Calculated properties

formula & symmetry & case & method & electron affinity [eV] \\
\hline
HgZn2S3 & R3m & (11-20) surface, 5.8 Å film & GGA-PBEsol & 4.0 \\
K₂OsO₂Cl₄(101) surface & I4/mmm, #139 & 16.3 Å thick layer & HISS & 3.7 \\
CdHg₄SSe₄(100) surface & I-4m2, #119 & 6.4 Å thick layer & HISS & 4.3 \\
BeZn4S3Te2 & R3m & (11-20) surface, 5.9 Å film & HSE & 3.5 \\
RbSrCl₂Br(100) surface & P4/mbm, #127 & 7.6 Å thick layer & MVS & 1.2 \\
LaYGeSe(11-20) surface & R3m, #160 & 4.2 Å thick layer & LDA & 3.3 \\
Cu2SnCl6 & R-3 & sheet, 2 layers & HSEsol & 4.7 \\
Rb₂PdCl₃I(110) surface & Amm2, #38 & 4.1 Å thick layer & sX-LDA & 3.7 \\